First-principles data

1. cubic perovskite BaNpO3: r²SCAN (remark: the crystal is unstable) exothermicity of the reaction with Mg(s) 0.30 eV per Mg atom
2. intermetallic Y5Al2Bi2 (Cmce): r²SCAN exothermicity of the reaction with Mg(s) 0.05 eV per Mg atom, mass of Mg taken up in step 1 relative to initial sample mass 13.3 %
3. intermetallic Hf2TcIn (Fm-3m): r²SCAN (remark: the crystal is unstable) exothermicity of the reaction with Mg(s) 0.14 eV per Mg atom
4. Hf2Te (P63/mmc): r²SCAN (remark: the crystal is unstable) exothermicity of the reaction with Mg(s) 0.63 eV per Mg atom
5. Sc6SiSe5 (C2/m): r²SCAN exothermicity of the reaction with Mg(s) 0.00 eV per Mg atom, mass of Mg taken up in step 1 relative to initial sample mass 0.0 %
6. Ca2Ni6P5 (Pmmn): r²SCAN (remark: the crystal is unstable) exothermicity of the reaction with Mg(s) 3.32 eV per Mg atom
7. Hf9W4B (P63/mmc): r²SCAN exothermicity of the reaction with Mg(s) 0.04 eV per Mg atom, mass of Mg taken up in step 1 relative to initial sample mass 6.7 %
8. lanthanum rhodium germanide (La8RhGe5) (I-4): r²SCAN (remark: the crystal is unstable) exothermicity of the reaction with Mg(s) 0.95 eV per Mg atom
9. Ta2Si (I4/mcm): r²SCAN exothermicity of the reaction with Mg(s) 0.00 eV per Mg atom, mass of Mg taken up in step 1 relative to initial sample mass 0.0 %
10. ZrB (R-3m): r²SCAN (remark: the crystal is unstable) exothermicity of the reaction with Mg(s) 0.19 eV per Mg atom
11. CaMg5Bi4 (P-3m1): r²SCAN exothermicity of the reaction with Mg(s) 0.00 eV per Mg atom, mass of Mg taken up in step 1 relative to initial sample mass 0.0 %
12. sodium beryllium antimonide (NaBeSb) (P63/mmc): r²SCAN exothermicity of the reaction with Mg(s) 1.08 eV per Mg atom, mass of Mg taken up in step 1 relative to initial sample mass 15.8 %